reaction MoO2(acac)2* → MoO2(CH3C(O)CHC(CH2)O)(acac)* + H* on Mo(321) precovered with 16.2 B per nm², 1.67 nm² cell, acac: acetylacetonate; rev-vdW-DF2 (remark: this method missed its lab check on clean surfaces' barriers; the clean surface was searched harder than the layer; it binds differently on the clean surface); transition-state energy relative to that on the clean surface, both referenced to the gas phase 3.22 eV
reaction Rh(hfac)(CO)<sub>2</sub>* → Rh(CF<sub>3</sub>C(O)CC(CF<sub>3</sub>)O)(CO)<sub>2</sub>* + H* on Rh(211) precovered with 5.6 NH per nm², 1.78 nm² cell, hfac: hexafluoroacetylacetonate; RPBE//rev-vdW-DF2 (remark: it binds differently on the clean surface); transition-state energy relative to that on the clean surface, both referenced to the gas phase 1.56 eV
reaction Ru(CH2CHCH2)2(cod)* → Ru(CH2CHCH2)(CH2CCH2)(cod)* + H* on Ru(0001) precovered with 7.5 CO per nm², 1.59 nm² cell, cod: 1,5-cyclooctadiene; rev-vdW-DF2 (remark: this method missed its lab check on clean surfaces' barriers; the clean surface's value is doubtful; it binds differently on the clean surface); transition-state energy relative to that on the clean surface, both referenced to the gas phase -0.11 eV
reaction Ir(EtCp)(cod)* → Ir(EtCp)* + cod* on Ir(111) precovered with 3.7 CO per nm², 1.61 nm² cell, cod: 1,5-cyclooctadiene; RPBE//rev-vdW-DF2 (remark: the barrier may be too high, as the path starts above the reactants' lowest state; a lower path, on which other bonds change too, may exist; DFT didn't follow the whole path; it binds differently on the clean surface; the clean surface's value is doubtful); transition-state energy relative to that on the clean surface, both referenced to the gas phase 0.71 eV